Calculated properties

r²SCAN+rVV10//rev-vdW-DF2 run on CH₃CH₂I* dissociation to CH₂CH₂I* + H* on CH₂CHCHCH₂/Mo(110) with 1.8 CH₂CHCHCH₂ species/nm², 1.12 nm² cell (remark: the same calculation in rev-vdW-DF2 missed its lab check on clean surfaces' barriers; the layer has a lower arrangement that the search missed; the saddle is mainly another motion than the bond's breaking; further bonds break past the saddle) finished: activation barrier from the adsorbed reactant = 0.07 eV
RPBE//rev-vdW-DF2 run on cleavage of CH₃CH₂OH* into CH₃CHOH* and H* on the (111) face of iridium predosed with 2.5 Me-amd per square nanometre, 1.61 nm² cell, Me-amd: N,N'-dimethylacetamidinate finished: activation barrier from the adsorbed reactant = 1.25 eV, reverse activation barrier from the separately adsorbed products = 0.69 eV
optB88-vdW//rev-vdW-DF2 run on elementary step N₂H₄(ad) → NH₂NH(ad) + H(ad) on acac-modified Ru(10-15) (ligand density 1.8 nm⁻²), 1.69 nm² cell, acac: acetylacetonate (remark: the same calculation in rev-vdW-DF2 missed its lab check on clean surfaces' barriers) finished: activation barrier from the adsorbed reactant = 0.94 eV, reverse activation barrier from the separately adsorbed products = 1.00 eV
optB88-vdW//rev-vdW-DF2 run on Si₂Cl₆(ads) → SiCl₂SiCl₃(ads) + Cl(ads) on iPr-dad-precovered (0.6 nm⁻²) Ni/Si-terminated NiSi(111), 1.54 nm² cell, iPr-dad: 1,4-diisopropyl-1,4-diazabutadiene (remark: the same calculation in rev-vdW-DF2 missed its lab check on clean surfaces' barriers) finished: activation barrier from the adsorbed reactant = 0.58 eV, energy of the transition state relative to the gas-phase reactant = -0.30 eV